Crystal & Case & Theory & Remark & Result \\
\hline
gas-phase reaction Hf(OtBu)4 → Hf(OtBu)3 + OtBu & - & r²SCAN-D4//PBE0-D3(BJ) & not checked against measurements & bond dissociation energy at 298 K (as an enthalpy) 475.2 kJ mol⁻¹ \\
gas-phase reaction Ge(tfac)2 → Ge(tfac) + tfac & tfac: trifluoroacetylacetonato & PBE0-D3(BJ) & not checked against measurements & bond dissociation energy at 298 K (as an enthalpy) 318.4 kJ mol⁻¹; entropy change of the reaction at 298 K and 1 bar 210 J/(mol K) \\
gas-phase reaction ZnEt2(C2H4) → ZnEt2 + C2H4 & - & ωB97M-V//PBE0-D3(BJ) & not checked against measurements; a ligand is only loosely held & bond dissociation energy at 298 K (as an enthalpy) 12.9 kJ mol⁻¹; reaction Gibbs energy, Δ$_r$G, at T = 298 K and p = 1 bar -26 kJ mol⁻¹; reaction Gibbs energy, Δ$_r$G, at T = 500 K and p = 1 bar -55 kJ mol⁻¹; reaction Gibbs energy, Δ$_r$G, at T = 700 K and p = 1 bar -84 kJ mol⁻¹ \\
the gas-phase reaction Ni(CO)3(PMe3) → Ni(CO)3 + PMe3 & - & ωB97M-V//PBE0-D3(BJ) & this method missed its lab check; unsure, as CCSD(T) disagrees & bond dissociation energy at 298 K (as an enthalpy) 125.1 kJ mol⁻¹; reaction Gibbs energy, Δ$_r$G, at T = 298 K and p = 1 bar 76 kJ mol⁻¹; reaction Gibbs energy, Δ$_r$G, at T = 500 K and p = 1 bar 40 kJ mol⁻¹; reaction Gibbs energy, Δ$_r$G, at T = 700 K and p = 1 bar 4 kJ mol⁻¹ \\
the gas-phase reaction GaMe2(OSiH3) → GaMe(OSiH3) + Me & - & CCSD(T)//PBE0-D3(BJ) & not checked against measurements & bond dissociation energy at 298 K (as an enthalpy) 316.9 kJ mol⁻¹ \\
the gas-phase reaction TiPh(NMe2)3 → Ti(NMe2)3 + Ph & - & ωB97M-V//PBE0-D3(BJ) & not checked against measurements; unsure, as CCSD(T) disagrees & bond dissociation energy at 298 K (as an enthalpy) 312.0 kJ mol⁻¹; reaction Gibbs energy, Δ$_r$G, at T = 298 K and p = 1 bar 258 kJ mol⁻¹; reaction Gibbs energy, Δ$_r$G, at T = 500 K and p = 1 bar 219 kJ mol⁻¹; reaction Gibbs energy, Δ$_r$G, at T = 700 K and p = 1 bar 181 kJ mol⁻¹ \\
gas-phase reaction PtCpMe3 → PtCpMe2 + Me & - & ωB97M-V//PBE0-D3(BJ) & not checked against measurements & bond dissociation energy at 298 K (as an enthalpy) 215.8 kJ mol⁻¹; reaction Gibbs energy, Δ$_r$G, at T = 298 K and p = 1 bar 166 kJ mol⁻¹; reaction Gibbs energy, Δ$_r$G, at T = 500 K and p = 1 bar 132 kJ mol⁻¹; reaction Gibbs energy, Δ$_r$G, at T = 700 K and p = 1 bar 98 kJ mol⁻¹ \\
the gas-phase reaction In(OiPr)3 → In(OiPr)2 + OiPr & - & ωB97M-V//PBE0-D3(BJ) & not checked against measurements & bond dissociation energy at 298 K (as an enthalpy) 305.3 kJ mol⁻¹; reaction Gibbs energy, Δ$_r$G, at T = 298 K and p = 1 bar 245 kJ mol⁻¹; reaction Gibbs energy, Δ$_r$G, at T = 500 K and p = 1 bar 201 kJ mol⁻¹; reaction Gibbs energy, Δ$_r$G, at T = 700 K and p = 1 bar 157 kJ mol⁻¹ \\
the gas-phase reaction GeCl3(dmp) → GeCl3 + dmp & dmp: 3-dimethylaminopropyl & CCSD(T)//PBE0-D3(BJ) & not checked against measurements & bond dissociation energy at 298 K (as an enthalpy) 343.6 kJ mol⁻¹ \\
gas-phase reaction WPhCl5 → WCl5 + Ph & - & r²SCAN-D4//PBE0-D3(BJ) & not checked against measurements; spin-orbit coupling is treated only roughly & bond dissociation energy at 298 K (as an enthalpy) 141.8 kJ mol⁻¹ \\
gas-phase reaction AgCl(C2Me2) → AgCl + butyne & C2Me2: 2-butyne, butyne: 2-butyne & ωB97M-V//PBE0-D3(BJ) & not checked against measurements & bond dissociation energy at 298 K (as an enthalpy) 107.4 kJ mol⁻¹; reaction Gibbs energy, Δ$_r$G, at T = 298 K and p = 1 bar 66 kJ mol⁻¹; reaction Gibbs energy, Δ$_r$G, at T = 500 K and p = 1 bar 38 kJ mol⁻¹; reaction Gibbs energy, Δ$_r$G, at T = 700 K and p = 1 bar 9 kJ mol⁻¹ \\
gas-phase reaction CoCl2(AsH3) → CoCl2 + AsH3 & - & r²SCAN-D4//PBE0-D3(BJ) & this method missed its lab check & bond dissociation energy at 298 K (as an enthalpy) 51.2 kJ mol⁻¹ \\
gas-phase reaction BF3(PH3) → BF3 + PH3 & - & ωB97M-V//PBE0-D3(BJ) & this method missed its lab check; a ligand is only loosely held & bond dissociation energy at 298 K (as an enthalpy) 9.9 kJ mol⁻¹; reaction Gibbs energy, Δ$_r$G, at T = 298 K and p = 1 bar -22 kJ mol⁻¹; reaction Gibbs energy, Δ$_r$G, at T = 500 K and p = 1 bar -47 kJ mol⁻¹; reaction Gibbs energy, Δ$_r$G, at T = 700 K and p = 1 bar -71 kJ mol⁻¹ \\
gas-phase reaction SnCl3(acac) → SnCl3 + acac & acac: acetylacetonato & r²SCAN-D4//PBE0-D3(BJ) & not checked against measurements & bond dissociation energy at 298 K (as an enthalpy) 291.6 kJ mol⁻¹ \\
gas-phase reaction GaMe2I → GaMeI + Me & - & CCSD(T)//PBE0-D3(BJ) & not checked against measurements & bond dissociation energy at 298 K (as an enthalpy) 309.7 kJ mol⁻¹ \\
gas-phase reaction GePhCl3 → GeCl3 + Ph & - & r²SCAN-D4//PBE0-D3(BJ) & not checked against measurements & bond dissociation energy at 298 K (as an enthalpy) 330.8 kJ mol⁻¹ \\